Simulation summary

reaction MoF* + H* → Mo* + HF* on Mo/Si-terminated tetragonal MoSi2(110)
functional: RPBE//rev-vdW-DF2
remark: this method puts whole depositions too far uphill
reaction energy (each species adsorbed separately): 1.76 eV

low-density amorphous structure of InGaZnO4 at 5.53 grams per cubic centimetre, O atom (bonded to 1 In and 2 Ga; 3.21 Å from the defect) at interstitial H (charge -1; as H on metal; nearest metals In at 1.8 Å, In at 2.1 Å, Zn at 2.9 Å, In at 3.4 Å and In at 3.5 Å)
functional: r²SCAN
remark: such values missed their lab check; a learned potential made the glass; usually not the lowest form at this charge
quadrupole coupling C_Q of ¹⁷O: 5.71 MHz
field-gradient asymmetry η: 0.30